DFT results

## ZrB2 in P6/mmm, Cr on Zr's site
r²SCAN results
partial charge on chromium from Bader analysis: 1.05 e
local magnetic moment on Cr: 2.69 μB
relaxation volume: -4.7 Å^3
shortest Cr-B interatomic distance: 2.52 Å
shortest Cr-Zr interatomic distance: 3.15 Å

## IrSi in Pnma, vacancy-mediated migration of Cr, Ir-site species + V_Ir pair, cell setting with b < a < c
r²SCAN results
Q_Bader(Cr), lowest-energy state: 0.87 e
μ(Cr) in the lowest-energy state: 2.93 μB
relaxation volume in the lowest-energy state: -4.3 Å^3
shortest Cr–Si interatomic distance in the most stable configuration: 2.44 Å
shortest Cr–Ir interatomic distance in the most stable configuration: 2.74 Å

## Ni3Si in Pm-3m, Cr_Ni
r²SCAN results
partial charge on chromium from Bader analysis: 0.78 e
local magnetic moment on Cr: 2.60 μB
relaxation volume: 4.0 Å^3
shortest Cr-Ni interatomic distance: 2.46 Å
shortest Cr-Si interatomic distance: 2.53 Å

## RhSi in Pnma, Cr migration by the interstitial mechanism, axes b < a < c
r²SCAN results
Bader charge on Cr at the saddle point: 0.84 e
local magnetic moment on Cr in the transition state: 2.98 μB
defect relaxation volume in the saddle-point configuration: 18.3 Å^3
d_min(Cr-Si) at the TS: 2.37 Å
d_min(Cr-Rh) at the TS: 2.42 Å